aqueous conversion of [MoO2(C2O4)(H2O)2] (octahedral, singlet, ligand bound by 2 carboxyl O) to [MoO2(C2HO4)(OH)(H2O)2] (octahedral, singlet, ligand bound by 1 carboxyl O, protonated at carboxyl O), balanced by liquid water; ligand, in any protonation state: oxalate | ωB97M-V/SMD//B3LYP-D4 with 12 explicit outer waters and a learned potential's vibrations (remark: not checked against measurements; unsure by about 10 kJ/mol) | ΔG° at 25 °C: 6.0 kJ/mol
the aqueous conversion of [MoOF3(OH)2]²⁻ (octahedral, doublet) to [MoO2F3]²⁻ (trigonal bipyramidal, doublet), balanced by liquid water | ωB97M-V/SMD//B3LYP-D4 with no outer waters (remark: not checked against measurements) | ΔG° at 25 °C: 17.4 kJ/mol
aqueous conversion of [In(CH3S)(H2O)5]²⁺ (distorted octahedral, singlet, ligand bound by 1 thiol S) to [In(CH3S)(H2O)6]²⁺ (pentagonal bipyramidal, singlet, ligand bound by 1 thiol S), balanced by liquid water; ligand, in any protonation state: methanethiolate | LC-ωPBE-D3(BJ)/SMD//B3LYP-D4 with no outer waters (remark: not checked against measurements) | ΔG° at 25 °C: 24.7 kJ/mol
aqueous conversion of [Ge(OH)2(H2O)] (trigonal pyramidal, singlet) to [Ge(OH)2(H2O)2] (seesaw, singlet), any H2O consumed or released counted as liquid water | ωB97M-V/SMD//B3LYP-D4 with no outer waters (remark: not checked against measurements) | ΔG° at 25 °C: 15.8 kJ/mol